Computed values

DFT-HSE06 run on B20 NiSi, +2.4% uniaxial strain along [001] finished: mean density of states in a window of roughly ±0.2 eV centred on EF = 0.178 states/eV per atom, E_strained − E_unstrained = -0.791 meV/atom, uniaxial tensile stress (negative in compression) = 0.601 GPa
WC run on TaAuAl (P-62m) finished: mean density of states in a window of roughly ±0.2 eV centred on EF = 0.667 states/eV per atom
DFT-HSE06 run on Mo2Rh3Ag3 intermetallic (Amm2) finished: mean density of states in a window of roughly ±0.2 eV centred on EF = 0.630 states/eV per atom
HISS run on CHf3N2 (P-62m), on the lattice of Nb3CN2 finished: mean density of states in a window of roughly ±0.2 eV centred on EF = 0.455 states/eV per atom